La4HfAs5 (space group I4), (100)-oriented surface, film thickness 4.7 Å; GGA-PBEsol; density of states within about 0.2 eV of the Fermi level: 0.678 states/eV per atom
Sc2InSe (space group P6_3/mmc), (11-20)-oriented surface, film thickness 7.3 Å; BEEF-vdW; density of states within about 0.2 eV of the Fermi level: 0.863 states/eV per atom
Pb4SnSe5 (space group C2/m), (110)-oriented surface, film thickness 8.1 Å; GGA-PBEsol; surface energy: 0.44 J/m2
Cs2AcBiTe4 (space group P2/m); HSE; hole mass (harmonic mean over directions): 0.601 m_e
Ti2Mo2Rh (space group I4/mmm), (110)-oriented surface, film thickness 6.6 Å; BEEF-vdW; density of states within about 0.2 eV of the Fermi level: 1.226 states/eV per atom
HfTiVSe6 (space group Cm), sheet, 1 layer; HSE06+D3(BJ); work function: 6.17 eV
CrNi5 (space group P4/mmm), (110)-oriented surface, film thickness 6.9 Å; GGA-PBEsol (remark: doubtful); work function: 4.91 eV
La2RhSn4 (space group Amm2), (010)-oriented surface, film thickness 11.5 Å; DFT-LDA; density of states within about 0.2 eV of the Fermi level: 0.748 states/eV per atom
Li2SrSe2 (space group P-3m1), (11-20)-oriented surface, film thickness 10.7 Å; MACE-MPA-0 (machine-learned potential); surface energy: 0.55 J/m2
Hf4MoC5 (space group R-3m), Ti substituting for Hf (site 1 of 2), 1 in 16; r²SCAN (remark: doubtful: the cells may differ in a second way, such as a distortion that only some of them made, so their differences needn't come from the stated change); lattice constant a: 3.237 Å; lattice constant c: 39.44 Å; mean distance from the doped site to its 6 nearest neighbours: 2.237 Å; change in volume per atom: -0.545 %
SrCaYO3 (space group C2/m); HSE; volume: 14.7 Å³/atom
La4In3 (space group R-3), (10-10)-oriented surface, film thickness 8.4 Å; GGA-PBEsol; surface energy: 0.87 J/m2